Computed values

Formula, Symmetry, Functional, Remark, Result
PmTiNbO6, "P312, #149", DFT-HSE06, 4f levels left out, calculated direct band gap 5.09 eV; calculated band gap including spin-orbit coupling 5.09 eV
RbCuHfTe3, "Cmcm, #63", DFT-HSE06, -, calculated direct band gap 0.32 eV
Ag2HgSnTe2Se2, C2, DFT-HSE06, -, calculated direct band gap 0.45 eV
SnV2O7, "Pa-3, #205", DFT-HSE06, -, calculated direct band gap 4.28 eV
KAsSe2, "Cc, #9", DFT-HSE06, -, calculated direct band gap 2.42 eV; calculated band gap including spin-orbit coupling 2.28 eV
Ag2(NO3)I, "P2_12_12_1, #19", DFT-HSE06, -, calculated direct band gap 2.89 eV; calculated band gap including spin-orbit coupling 2.70 eV
CuMg2GaSe4, I-42m, DFT-HSE06, -, calculated direct band gap 2.21 eV; calculated band gap including spin-orbit coupling 2.15 eV
Na2Sn(SeO4)2, "R-3m, #166", DFT-HSE06, -, calculated direct band gap 4.64 eV; calculated band gap including spin-orbit coupling 3.96 eV